First-principles data

Crystal  Case  Method  Remark  Result
Al(CH<sub>3</sub>)<sub>3</sub> on F-precovered Ru(0001) (11.8 F/nm²)  1.02 nm² cell  rev-vdW-DF2  this method missed its lab check on clean surfaces; it may split as it lands  adsorbate binding energy (negative = attractive) -1.70 eV
NiCp2 adsorbed on bare monoclinic HfO2(-111)  coverage 0.76 per nm², intact  HSE06-D3//r2SCAN+rVV10  not checked against measurements  electronic adsorption energy ΔE<sub>ads</sub>, exothermic negative -1.12 eV
Al(CH3CH(CH2)CH3)3 adsorbed on Al/Ni-terminated NiAl(110) precovered with 2.4 Me-amd per nm²  1.64 nm² cell, Me-amd: N,N'-dimethylacetamidinate  RPBE//rev-vdW-DF2  the same calculation in rev-vdW-DF2 missed its lab check on clean surfaces; it may split as it lands  adsorbate binding energy (negative = attractive) 0.66 eV
Ni(iPr-amd)2 adsorbed on Ni/Si-terminated NiSi(111) precovered with 0.6 iPr-amd per nm²  1.54 nm² cell, iPr-amd: N,N'-diisopropylacetamidinate  optB88-vdW//rev-vdW-DF2  the same calculation in rev-vdW-DF2 missed its lab check on clean surfaces; the surface itself rearranges  adsorbate binding energy (negative = attractive) -2.84 eV